Computed values

Formula  Symmetry  Case  Theory  Remark  Result
Bi₂O₂Se  I4/mmm  +1.5% shear strain between [001] and [110]  AM05  -  total energy per atom referenced to zero strain 0.228 meV atom⁻¹; shear stress component 0.266 GPa
ordered Ba₀.₅Sr₀.₅O₂  Cmmm  +1% biaxial strain in the (100) plane, other dimensions held  PBEsol+D3  -  total energy per atom referenced to zero strain 1.936 meV atom⁻¹; average in-plane stress (tensile positive) 1.987 GPa
AlGa₅P₂As₄  R3  +2.4% uniaxial strain along [1-100]  DFT (LDA)  -  total energy per atom referenced to zero strain 4.583 meV atom⁻¹; uniaxial stress σ (positive in tension) 2.807 GPa
MgHgSn2As3P  P1  +0.75% biaxial strain in the (001) plane  DFT-PBEsol  -  total energy per atom referenced to zero strain 0.600 meV atom⁻¹; average in-plane stress (tensile positive) 0.478 GPa
RaNa₄P₂  R3̄m  -3% uniaxial strain along [1-100], other dimensions held  DFT-r2SCAN  -  total energy per atom referenced to zero strain 5.405 meV atom⁻¹; uniaxial stress σ (positive in tension) -2.263 GPa
sphalerite ZnSe  -  -1.5% uniaxial strain along [111]  PBEsol+U  -  total energy per atom referenced to zero strain 1.829 meV atom⁻¹; uniaxial stress σ (positive in tension) -1.440 GPa
In₄Cu₂Ni  R3̄m  +3% biaxial strain in the (0001) plane, other dimensions held  PET-MAD-S 1.6 (machine-learned potential)  -  total energy per atom referenced to zero strain 16.74 meV atom⁻¹; average in-plane stress (tensile positive) 4.308 GPa
ordered InP₀.₂As₀.₈  I4̄m2  +2.4% biaxial strain in the (001) plane  rev-vdW-DF2  -  total energy per atom referenced to zero strain 6.499 meV atom⁻¹; average in-plane stress (tensile positive) 1.534 GPa
Ga₃AuCa₂  Cm  -1.6% uniaxial strain along [001]  MACE-MPA-0 (machine-learned potential)  -  total energy per atom referenced to zero strain 1.088 meV atom⁻¹; uniaxial stress σ (positive in tension) -1.008 GPa
Ba4SeTe3  Pmmm  -0.8% biaxial strain in the (001) plane  DFT-PBEsol  -  total energy per atom referenced to zero strain 1.026 meV atom⁻¹; average in-plane stress (tensile positive) -0.518 GPa
Ga₂CdO₄  P4̄2m  +2.4% biaxial strain in the (001) plane, other dimensions held  SevenNet-0 (machine-learned potential)  -  total energy per atom referenced to zero strain 9.363 meV atom⁻¹; average in-plane stress (tensile positive) 4.128 GPa
15R-ZnS  R3m  +3.6% uniaxial strain along [11-20], other dimensions held  Stillinger-Weber (force field)  -  total energy per atom referenced to zero strain 8.266 meV atom⁻¹; uniaxial stress σ (positive in tension) 3.893 GPa
K2TlAsCl6  R3  +0.8% biaxial strain in the (11-20) plane  MACE-MPA-0 (machine-learned potential)  -  total energy per atom referenced to zero strain 0.223 meV atom⁻¹; average in-plane stress (tensile positive) 0.129 GPa
ordered NbAs₀.₂₅P₀.₇₅  C2  -0.75% biaxial strain in the (001) plane  PET-OMat-S (machine-learned potential)  -  total energy per atom referenced to zero strain 2.364 meV atom⁻¹; average in-plane stress (tensile positive) -3.090 GPa
Ag2Al2SSe3  C2  +1.2% uniaxial strain along [100]  OFR2  -  total energy per atom referenced to zero strain 0.419 meV atom⁻¹; uniaxial stress σ (positive in tension) 0.516 GPa
TeS2  C2  +1.2% biaxial strain in the (100) plane  PET-OMAD-S+D3(BJ) (machine-learned potential)  doubtful: it relaxed to a cell whose proportions differ from the given one's by over 8%  total energy per atom referenced to zero strain 1.846 meV atom⁻¹; average in-plane stress (tensile positive) 0.982 GPa
α-Zr₂N₂S  -  -1.6% uniaxial strain along [0001]  MACE-MPA-0+D3(BJ) (machine-learned potential)  -  total energy per atom referenced to zero strain 2.801 meV atom⁻¹; uniaxial stress σ (positive in tension) -3.833 GPa
SnTiZrS₆  P3m1  +1% uniaxial strain along [11-20]  rVV10  doubtful: the cells may differ in a second way, such as a distortion that only some of them made, so their differences needn't come from the stated change  total energy per atom referenced to zero strain 0.553 meV atom⁻¹
Al₂GaYN₄  Pmm2  +3.6% uniaxial strain along [010]  r2SCAN+D3(BJ)-ATM  -  total energy per atom referenced to zero strain 5.598 meV atom⁻¹; uniaxial stress σ (positive in tension) 3.824 GPa
Th₂NAsO  P3m1  +1.5% biaxial strain in the (0001) plane, other dimensions held  PET-MAD-S 1.6 (machine-learned potential)  -  total energy per atom referenced to zero strain 7.180 meV atom⁻¹; average in-plane stress (tensile positive) 3.720 GPa
In₂ScYN₄  Pmm2  -2% uniaxial strain along [001]  PET-OMat-S+D3(BJ) (machine-learned potential)  -  total energy per atom referenced to zero strain 4.647 meV atom⁻¹; uniaxial stress σ (positive in tension) -5.841 GPa
rock-salt MgO  -  +1.5% uniaxial strain along [111]  DFT (LDA)  -  total energy per atom referenced to zero strain 2.264 meV atom⁻¹; uniaxial stress σ (positive in tension) 5.242 GPa
ordered Mo₀.₇₅W₀.₂₅O₃  Cm  +1.2% biaxial strain in the (001) plane  DFT-PBEsol  -  total energy per atom referenced to zero strain 1.721 meV atom⁻¹; average in-plane stress (tensile positive) 1.517 GPa
Ca₅B₃O₉F  Cm  +0.75% uniaxial strain along [010]  DFT-PBEsol  -  total energy per atom referenced to zero strain 0.272 meV atom⁻¹; uniaxial stress σ (positive in tension) 0.938 GPa
ZnInAsSe  R3m  -0.5% biaxial strain in the (0001) plane  TM  -  total energy per atom referenced to zero strain 0.418 meV atom⁻¹; average in-plane stress (tensile positive) -0.583 GPa
AlGaScN₃  P3m1  -0.5% uniaxial strain along [1-100]  DFT-PBEsol  -  total energy per atom referenced to zero strain 0.318 meV atom⁻¹; uniaxial stress σ (positive in tension) -1.944 GPa
ordered Cd₀.₂₅Hg₀.₇₅S₀.₂₅Te₀.₇₅  Amm2  +1.6% biaxial strain in the (001) plane  AM05  -  total energy per atom referenced to zero strain 1.881 meV atom⁻¹; average in-plane stress (tensile positive) 0.556 GPa
Sn3MgO4  Amm2  +4.5% shear strain between [010] and [100]  optB88-vdW  -  total energy per atom referenced to zero strain 9.275 meV atom⁻¹; shear stress component 3.651 GPa
ScGdO₃  Pnma  +3% uniaxial strain along [100], other dimensions held  DFT-PBEsol  doubtful  total energy per atom referenced to zero strain 10.67 meV atom⁻¹
Cd3HgSb4As4  R3m  +4.5% biaxial strain in the (0001) plane, other dimensions held  DFT-r2SCAN  doubtful  total energy per atom referenced to zero strain 25.18 meV atom⁻¹
AlPd  P2₁3  +0.75% shear strain between [110] and [001]  MEAM (force field)  -  total energy per atom referenced to zero strain 0.093 meV atom⁻¹; shear stress component 0.293 GPa
In2Ga2S3Se  R3m  +2% biaxial strain in the (0001) plane  r2SCAN+D3(BJ)+SOC  -  total energy per atom referenced to zero strain 6.566 meV atom⁻¹; average in-plane stress (tensile positive) 2.064 GPa